Computed values

| compound | space group | case | method | remark | result |
|---|---|---|---|---|---|
| monoclinic HfO2 | P21/c | Ti on Hf's site next to interstitial N, charge 0, spin 1/2, about C1 symmetry, nucleus: O with 1 Ti at 1.94 Å and 2 Hf at 2.05 to 2.11 Å, 2.94 Å from the atom with the most spin | HSE06 | this charge is never the stable one | ¹⁷O Fermi contact term -5.58 MHz; anisotropic ¹⁷O hyperfine coupling constant b (A∥ = a + 2b) -2.89 MHz; ∫(ρ↑ − ρ↓) dV over the atom's Voronoi cell 0.014 electrons; Ns↑ − Ns↓ in the atom's PAW sphere 0.001 electrons; local p-channel spin population (PAW-sphere projection) 0.013 electrons |
| baddeleyite (zirconium(IV) oxide) | - | complex of carbon at the oxygen position and niobium at the zirconium position, charge -2, spin 1/2, on the O site with 4 Zr at a mean 2.21 Å, about C1 symmetry, nucleus: O with 3 Zr at 2.14 to 2.25 Å and 1 Nb at 2.20 Å, 2.2 Å from the atom with the most spin | r2SCAN on HSE06 geometries | in a test radical the isotropic part was over 25% off the all-electron value | ¹⁷O Fermi contact term -5.13 MHz; anisotropic ¹⁷O hyperfine coupling constant b (A∥ = a + 2b) -3.85 MHz |
| theta-aluminum(III) oxide | C2/m, #12 | complex of gallium at the aluminum position and hafnium at the aluminum position, charge 0, spin 1/2, on the Al site with 4 O at a mean 1.77 Å and the Al site with 6 O at a mean 1.93 Å, about C1 symmetry, nucleus: O with 2 Al at 1.77 to 1.83 Å and 1 Hf at 2.03 Å, 2.03 Å from the atom with the most spin | DD-PBE0 on HSE06 geometries | this charge is never the stable one | ¹⁷O Fermi contact term -27.5 MHz; anisotropic ¹⁷O hyperfine coupling constant b (A∥ = a + 2b) -7.29 MHz; CQ(¹⁷O) -1.50 MHz; ∫(ρ↑ − ρ↓) dV over the atom's Voronoi cell 0.069 electrons |